First-principles data

Compound	Space group	Theory	Result
orthorhombic Rb2Te3	Pnma	r2SCAN+rVV10	m*h,a 0.97 m0; m*h,∥c 1.1 m0; b-axis hole mass mh,b 7.4 m0
C24H30Cd2N2O10	P-1	r2SCAN+rVV10	hole mass 15° off the a-axis 7.2 m0; hole effective mass mh* at 18° from [010] 15 m0; hole mass 13° off the ab-plane normal 38 m0
tetragonal Fr3Cd2Cl7	I4/mmm	r2SCAN+rVV10	in-plane (ab) hole effective mass 1.3 m0
monoclinic Rb2Bi2USe6	C2/m	r2SCAN+rVV10	m*h,a 7.2 m0; effective hole mass along the ab-plane normal 40 m0
triclinic Tl2MoI4Cl2	P-1	r2SCAN+U+rVV10	effective mass of holes at an angle of 17° to [110] 0.77 m0; effective mass of holes at an angle of 17° to [1−10] 2.5 m0; hole mass 16° off the ab-plane normal 9.8 m0
monoclinic RbCaMnCl5	C2/c	r2SCAN+U+rVV10	hole mass 7° off the a-axis 1.6 m0; b-axis hole mass mh,b 4.0 m0; hole mass 7° off the ab-plane normal 4.0 m0
CsNp(SO4)2	P21/c	r²SCAN	mh at 26° to the (100) plane normal 21 m0
triclinic Ag2CdPdCl6	P1	r2SCAN+rVV10	effective mass of holes at an angle of 16° to [1−10] 1.9 m0; hole mass 14° off the ab-plane normal 8.1 m0; effective mass of holes at an angle of 11° to [110] 10 m0
trigonal Cs3NaAg2H6	P-3m1	r²SCAN	in-plane (ab) hole effective mass 1.0 m0; m*h,∥c 3.4 m0
triclinic C6H8N10O10	P-1	r2SCAN+rVV10	effective mass of holes at an angle of 7° to [11−1] 1.3 m0; effective mass of holes at an angle of 17° to [011] 8.9 m0; effective mass of holes at an angle of 5° to [1−10] 29 m0
monoclinic BiVO4	C2/c	r²SCAN	m*h (∥ [101]) 1.3 m0; b-axis hole mass mh,b 1.5 m0; m*h (∥ [10−1]) 2.1 m0
monoclinic Y2Ag3SbSe6	C2/m	r²SCAN	b-axis hole mass mh,b 0.20 m0; hole mass 5° off the c-axis 0.25 m0; mh at 5° to the (100) plane normal 3.8 m0
monoclinic C14H16O8S	P21	r2SCAN+rVV10	effective mass of holes at an angle of 18° to [101] 2.8 m0; b-axis hole mass mh,b 3.1 m0; effective mass of holes at an angle of 27° to [10−1] 13 m0
tetragonal Cr2PaTiO8	I-4m2	r2SCAN+U	in-plane (ab) hole effective mass 3.6 m0; m*h,∥c 3.9 m0
monoclinic CdSeCl	P2/m	r2SCAN+rVV10	b-axis hole mass mh,b 0.30 m0; mh at 2° to the (100) plane normal 1.3 m0; hole mass 2° off the c-axis 5.8 m0
Ruddlesden–Popper KLaTiO4	-	r²SCAN	in-plane (ab) hole effective mass 5.9 m0; m*h,∥c 29 m0